compound  symmetry  system  method  remark  E$_{vac}$ − E$_{CBM}$ [eV]  lab value
(11-20)-oriented SnSc$_{4}$C$_{2}$Se surface  P-6m2  8.5 Å thick  r2SCAN  -  3.48  -
LiFeN  Pmn21  (100) surface, 4.3 Å film  PBEsol  doubtful  3.42  -
Cs2SCl4Br2  I4/mmm  (101) surface, 11.9 Å film  r2SCAN  -  4.10  -
LiI  Fm-3m  (110) surface, 10.5 Å film  r2SCAN  -  1.73  LiI (Fm-3m): electron affinity 1.4 eV
terbium tantalate (TbTaO4)  C2/c  (010) surface plane, 5.5 Å film  HSE12  -  2.28  -
(100)-oriented Tl$_{2}$CaBr$_{4}$ surface  C2/m  12.2 Å thick  HSE06  -  2.48  -
CuC$_{2}$NH$_{2}$Br  -  two-dimensional structure  HSE06  -  3.34  -
CaAg2GeS4  I222  (100) surface, 6.8 Å film  r2SCAN  -  4.21  -
Ga$_{2}$In$_{2}$P$_{3}$As  -  (11-20)-oriented film, ca. 10 Å thick, in the ordered crystal's own setting, outermost As sites occupied by Sb  HSE06  -  3.51  -
(010)-oriented RbCsHOCl surface  Cm  10.8 Å thick  HSEsol  -  1.67  -
(001)-oriented MoCsO$_{3}$ surface  P2$_{1}$/m  14.2 Å thick  BLYP  -  1.66  -
(010)-oriented AuSbS$_{2}$ surface  P-1  11.6 Å thick  PBEsol  -  4.33  -